Simulation summary

[PBEsol] Cd3HgSTe3 [Pm], biaxially strained by +0.5% in the (100) plane: unit-cell edge length a = 7.291 angstrom, b lattice parameter = 4.488 angstrom, lattice parameter c = 7.768 angstrom, crystal density = 6.223 g/cm^3, average nearest-neighbor distance = 2.668 angstrom, smallest first-neighbour distance of sulfur = 2.523 angstrom
[PBE] GeSi5 [P3m1], ε_[0001] = -1%, uniaxial: unit-cell edge length a = 3.905 angstrom, lattice parameter c = 18.87 angstrom, crystal density = 2.840 g/cm^3, average nearest-neighbor distance = 2.363 angstrom, smallest first-neighbour distance of silicon = 2.348 angstrom, longest Si–neighbour distance in the first coordination sphere = 2.408 angstrom
[PBE+D3(BJ)] Ga4Te2SeS [P3m1], biaxially strained by -2.4% in the (0001) plane: unit-cell edge length a = 3.808 angstrom, lattice parameter c = 16.33 angstrom, crystal density = 5.223 g/cm^3, average nearest-neighbor distance = 2.476 angstrom, smallest first-neighbour distance of sulfur = 2.409 angstrom, longest S–neighbour distance in the first coordination sphere = 2.409 angstrom
[r2SCAN] Ag3As [Pmm2]: unit-cell edge length a = 2.988 angstrom, b lattice parameter = 4.693 angstrom, lattice parameter c = 5.106 angstrom, crystal density = 9.243 g/cm^3, average nearest-neighbor distance = 2.873 angstrom, smallest first-neighbour distance of arsenic = 2.864 angstrom
[PBE] Ta2NbVO10 [Pm], +1.5% uniaxial strain along [001]: unit-cell edge length a = 3.943 angstrom, b lattice parameter = 3.777 angstrom, lattice parameter c = 12.98 angstrom, crystal density = 5.717 g/cm^3, average nearest-neighbor distance = 1.848 angstrom, smallest first-neighbour distance of tantalum = 1.868 angstrom
[PBE+D3(BJ)] Zr2SSeTe2 [P3m1], ε_[1-100] = -2%, uniaxial: unit-cell edge length a = 3.687 angstrom, lattice parameter c = 13.09 angstrom, crystal density = 5.838 g/cm^3, average nearest-neighbor distance = 2.714 angstrom, smallest first-neighbour distance of sulfur = 2.544 angstrom, longest S–neighbour distance in the first coordination sphere = 2.548 angstrom
[PBE] zinc-blende boron phosphide: unit-cell edge length a = 4.549 angstrom, crystal density = 2.948 g/cm^3, average nearest-neighbor distance = 1.970 angstrom, minimum nearest-neighbour distance for B = 1.970 angstrom; vs experiment: a = 4.538 Å (zincblende, 298 K), density = 2.97 g/cm³ (cubic)
[rev-vdW-DF2] Ga2InB3As6 [P3m1]: unit-cell edge length a = 3.486 angstrom, lattice parameter c = 19.85 angstrom, crystal density = 5.851 g/cm^3, average nearest-neighbor distance = 2.295 angstrom